Simulation summary

+2 charged peroxide defect (self-trapped holes) in amorphous InGaZnO4 with a low density of 4.75 g cm⁻³, location: within a few Å of O (VBM site), original bonds: Zn 2.00 Å, Zn 2.07 Å, Zn 2.18 Å, In 2.20 Å
functional: HSE
remark: a learned potential made the glass; not checked against measurements, and a related check on crystals missed; one site in one model
(0/2+) defect level below the bottom of the conduction band: 2.06 eV
(0/2+) defect level above the top of the valence band: 0.55 eV

interstitial O in amorphous In-Ga-Zn oxide (In:Ga:Zn = 2:3:1), at a site where it rests at charge 0 as a peroxide ion, with O bonded to Ga at 1.89 Å, In at 2.37 Å, and O bonded to Ga at 1.94 Å, In at 2.20 Å
functional: HISS
remark: a learned potential made the glass; not checked against measurements, and a related check on crystals missed; one site in one model
(2-/0) defect level below the bottom of the conduction band: 1.19 eV
(2-/0) defect level above the top of the valence band: 2.25 eV

interstitial O in amorphous In-Ga oxide (In:Ga = 3:1), at a site where it rests at charge 0 as a peroxide ion, with O bonded to In at 2.11 Å, In at 2.13 Å, and O bonded to In at 2.12 Å, Ga at 2.14 Å
functional: HISS
remark: a learned potential made the glass; not checked against measurements, and a related check on crystals missed; a single hole may be bound too weakly; one site in one model
(2-/-) defect level below the bottom of the conduction band: 1.80 eV
(2-/-) defect level above the top of the valence band: 1.39 eV

interstitial oxygen in amorphous indium gallium oxide (In:Ga = 1:1), where, in charge state 0, a peroxide bond joins an O lying 2.00 Å from Ga and 2.16 Å from In to an O lying 2.22, 2.34 and 2.53 Å from three In atoms
functional: r²SCAN
remark: a learned potential made the glass; not checked against measurements, and a related check on crystals missed; the RPA puts such levels lower in energy; one site in one model
(2-/0) defect level below the bottom of the conduction band: 0.66 eV

O_i in a-In-Ga-Zn-O (In:Ga:Zn = 3:2:1), at a site where it rests at charge 0 as a peroxide ion, with O bonded to In at 2.14 Å, In at 2.14 Å, and O bonded to Zn at 1.96 Å, In at 2.24 Å, Zn at 2.30 Å
functional: HISS
remark: a learned potential made the glass; not checked against measurements, and a related check on crystals missed; one site in one model
(2-/0) defect level below the bottom of the conduction band: 1.50 eV
(2-/0) defect level above the top of the valence band: 1.88 eV